First-principles data

Crystal; System; Method; Remark; Energy of the segregated solute minus that of the solute on a substitutional site in bulk IrAl [eV]
Mo substituting for Al at the Σ3 (112)[1-10] symmetric tilt grain boundary in CsCl-type IrAl; substituting on the most open Al site, one solute atom per 0.88 nm²; r2SCAN; not checked against measurements; -0.88